DFT results

Crystal; System; Theory; Remark; Isotropic ⁶⁷Zn hyperfine coupling constant [MHz]; Principal ⁶⁷Zn hyperfine coupling constant of smallest magnitude [MHz]; Intermediate-magnitude ⁶⁷Zn A-tensor principal component [MHz]; Largest-magnitude principal value of the ⁶⁷Zn hyperfine tensor [MHz]
a-InGaZnO4 at a low density of 5.53 g/cm³; "Zn atom (neighbours O at 1.94, 2.00 and 2.03 Å; nearest metal Zn at 2.74 Å; 2.17 Å from the defect) at an O vacancy holding one H (charge 0; as H on metal; the missing O was bonded to 3 In and 1 Zn; nearest metals In at 1.8 Å, Zn at 2.2 Å, In at 2.5 Å, In at 2.7 Å and In at 2.8 Å)"; HSE06 on r²SCAN geometries; "not checked against measurements; a learned potential made the glass; it may ionize in a larger cell; the isotropic part lacks core polarization; this form is never the stable one in HSE06"; 246; 234; 238; 267
Ga-Zn-O in the amorphous phase (Ga:Zn at. ratio 1:5); "Zn atom (neighbours O at 1.90, 1.99 and 2.06 Å; nearest metal Zn at 2.73 Å; 1.7 Å from the defect) with the most spin in its sphere at an O vacancy (charge +1; the missing O was bonded to 1 Ga and 2 Zn; nearest metals Zn at 1.7 Å, Zn at 1.8 Å, Ga at 2.5 Å, Zn at 2.7 Å and Zn at 2.8 Å)"; HSE06 on r²SCAN geometries; "not checked against measurements; a learned potential made the glass; the isotropic part lacks core polarization; this form is never the stable one in HSE06"; 336; 323; 325; 360
amorphous In-Ga-Zn oxide (In:Ga:Zn = 1:3:6); "Zn atom (neighbours O at 1.92, 1.93 and 1.99 Å; H at 1.73 Å; nearest metal Zn at 2.88 Å; 1.73 Å from the defect) at interstitial H (charge 0; as H on metal; nearest metals Zn at 1.7 Å, Zn at 1.7 Å, Zn at 2.8 Å, Zn at 3.0 Å and Zn at 3.1 Å)"; LAK on r²SCAN geometries; "a learned potential made the glass; the structure isn't a minimum in HSE06; the isotropic part lacks core polarization; this form is never the stable one in HSE06"; -23.3; -12.7; -26.8; -30.4
amorphous oxide with a metal composition of In:Ga:Zn = 3:1:2; "Zn atom (neighbours O at 1.90, 1.97 and 1.99 Å; nearest metal Ga at 2.68 Å; 1.96 Å from the defect) at an O vacancy (charge +1; the missing O was bonded to 1 In, 1 Ga and 2 Zn; nearest metals Ga at 1.9 Å, Zn at 2.0 Å, Zn at 2.4 Å, In at 2.6 Å and In at 3.4 Å)"; LAK on r²SCAN geometries; "not checked against measurements; a learned potential made the glass; the isotropic part lacks core polarization; this form is never the stable one in HSE06"; 173; 161; 163; 196